Calculated properties

low-density non-crystalline SiO$_{2}$, one CO molecule; transition-state theory on rev-vdW-DF2 on r2SCAN+rVV10 geometries (remark: not checked against measurements; the glass is a bond-switching model; uncertain by an order of magnitude or more; a real film may be far more permeable); log10 of the permeability in mol/(m s Pa) (dilute gas, 25 °C, median over 5 cells): -14.5; log10 of the permeability in mol/(m s Pa) (dilute gas, 200 °C, median over 5 cells): -14.5; log10 of the permeability in mol/(m s Pa) (dilute gas, 400 °C, median over 5 cells): -14.4; log10 of the permeability in mol/(m s Pa) (dilute gas, 900 °C, median over 5 cells): -14.1